Simulation summary

r2SCAN+rVV10 run on CdSiTe3 [C2/m] finished: computed direct gap Eg^dir = 0.43 eV
HSE06 run on As₅Mg₂Sn₂Tl [C222₁] finished: computed direct gap Eg^dir = 1.10 eV, computed band-gap energy (incl. SOC) = 0.81 eV